Simulation summary

With HSE06, we obtain for rhenium substituting for silicon (Re_Si) in tetragonal Ba3SiO5 (space group #140) (1/4 substitution) (remark: doubtful: it includes the strain energy of another functional's geometry) a ΔE_sub of 7.2 eV.
With r2SCAN+rVV10, we obtain for a (11-20) slab of rhombohedral Ni2ZrCaSb2 (space group #160) (film thickness 8.7 Å) a valence band maximum below the vacuum level of 3.9 eV.
With PBEsol, we obtain for a slab model of the (110) surface of MoTi2Mg (about 9 Å thick, orientation given in the ordered crystal's axes, with silver in place of the outermost magnesium) a ⟨d_NN⟩ of 2.612 Å, a vertical distance between the top and bottom atoms of 6.581 Å and a distance from a substituted site to the nearest host atom in the film of 2.745 Å.
With r2SCAN, we obtain for a neutral antimony vacancy (V_Sb) (site 2 of 2) in tetragonal ordered LaP0.2Sb0.8 (space group #139) (periodic cell with 30 atoms) an electronic DOS in a window of about ±0.4 eV centered on the Fermi energy of 0.286 states/eV per atom.